Computed values

| Crystal | Space group | System | Functional | Remark | Result | experiment |
|---|---|---|---|---|---|---|
| monoclinic Ag₃PdNi | #10 | at 8 GPa | DFT (PBEsol) | - | calculated band-gap energy 0.0 eV | - |
| Sc2Se3 | C2/c | - | GW (G₀W₀@PBEsol) | - | calculated E_g^dir 1.903 eV | Sc2Se3 (Fddd): band gap = 2.13 eV |
| hexagonal ZrCu₂Sn | #194 | - | MACE-MPA-0 (machine-learned potential) | - | VRH shear modulus G 38.02 GPa; isotropic Young's modulus in the Voigt–Reuss–Hill (VRH) scheme 103.8 GPa; elastic tensor component C11 176.6 GPa; elastic tensor component C12 135.3 GPa; elastic tensor component C13 77.90 GPa; elastic tensor component C33 214.6 GPa | - |
| rhombohedral Mg₃Cu₃In | #166 | - | WC | doubtful | DOS near E_F (about ±0.2 eV) 0.331 states/eV per atom | - |